Computed values

DFT-r2SCAN predicts that the (11-20) surface plane of trigonal In2AlNP2 [P3m1] (5.8-Å-thick slab) has a specific surface energy of 0.9 J m⁻².
DFT-PBEsol gives the (11-20) surface plane of trigonal ordered Hg0.5Zn0.5S0.5Se0.5 [P3m1] (10.1-Å-thick slab) a specific surface energy of 0.2 J m⁻².